{"compound": "BiRh2Nb2Sb", "space_group": "#115", "method": "r²SCAN-L", "density of states within about 0.4 eV of the Fermi level [states/eV per atom]": 1.176, "largest spin moment on one atom [μB]": 0.001}
{"compound": "Cu4AgNb", "space_group": "#216", "system": "in the NbRuCu4 lattice", "method": "HSE06", "computed band gap [eV]": 0.00}
{"compound": "TlNa2KCl4", "space_group": "#10", "method": "HSE06", "computed band gap [eV]": 4.66}
{"compound": "TaNb3As4", "space_group": "C2", "method": "HSE06", "energy of formation [eV per atom]": -0.84}